DFT results

RPBE ΔSCF on r²SCAN+rVV10 geometries run on Ru(0001)-(2×2) with 0.25 ML of O in hcp sites, surface Ru atom (bonded to 9 Ru, and to S of the adsorbate; 1.2 Å below the adsorbate-free surface's top heavy atom) beside intact adsorbed HexSH, at a coverage of 0.99/nm² (remark: its lab check passed, but had no case like this) finished: core-level Ru 3d5/2 binding energy (from the Fermi level, calibrated to one measured line) = 279.69 eV, core-level Ru 3d5/2 binding-energy shift (relative to the substrate's own line) = -0.31 eV